DFT results

At the r2SCAN meta-GGA level, Va_Ti^{0} in Ti2ZnAl in P4/mmm (32-atom cell) shows a mean outward relaxation of the nearest neighbours around the defect of -0.030 Å and a greatest distance moved by any host atom of 0.058 Å.
According to DFT (PBEsol), a (001) slab of Hf2V2C3 in C2/m (5.0 Å film) has a density of states within about 0.2 eV of the Fermi energy of 0.961 states/eV per atom.
At the DFT (PBEsol) level, Va_Rh^{0} (14-fold site) in MgMn2Rh3 in P4/mmm (24-atom cell) shows a density of states within about 0.4 eV of the Fermi energy of 0.961 states/eV per atom, a spin polarisation near the Fermi level of 51.01 %, a total spin moment m_s of the cell of 29.68 Bohr magnetons and a largest on-site spin moment of 3.291 Bohr magnetons.
At the GAM level, the (110) surface of Ta3As in I-4 (14.5 Å film) shows a density of states within about 0.2 eV of the Fermi energy of 0.708 states/eV per atom.
At the r2SCAN meta-GGA level, Pd_Ir (site 1 of 3) in Y2Ir4CoSi3 in P-4m2 (1 in 16) shows a density of states within about 0.4 eV of the Fermi energy of 0.468 states/eV per atom, a spin polarisation near the Fermi level of -1.01 %, a total spin moment m_s of the cell of 7.79 Bohr magnetons and a largest on-site spin moment of 2.020 Bohr magnetons.
According to HSE06 hybrid DFT, the (010) surface of Ti3Mo2Pt in Cmmm (6.6 Å film) has a calculated VBM–CBM gap of 0.00 eV.
According to BEEF-vdW, P_N in Hf4BN2 in Cmcm (1 in 12) has a density of states within about 0.4 eV of the Fermi energy of 0.388 states/eV per atom.
According to DFT (PBEsol), Ti2TaRu3 in Cmmm has a lowest Γ-point phonon frequency excluding acoustic modes (imaginary reported as negative) of 121.1 cm^-1.
At the optB88-vdW level, a thin (10-10)-oriented layer of Rh2In2Sn (about 8 Å thick (on the ordered crystal's own axes)) shows a density of states within about 0.2 eV of the Fermi energy of 0.557 states/eV per atom.
At the DFT (PBEsol) level, a (010) slab of Sc5ZrSb6 in C2/m (18.4 Å film) shows an E_surf of 1.16 J m-2.
According to r2SCAN meta-GGA, a (100) slab of SrRuSb2 in P4/nmm (4.4 Å film) has a calculated lowest direct band-gap energy E_dir of 0.473 eV.
At the AK13 level, In substituting for Ti in SrTiSi2O7 in Cmcm (1 in 4) shows a total spin moment m_s of the cell of 0.995 Bohr magnetons and a largest on-site spin moment of 0.767 Bohr magnetons.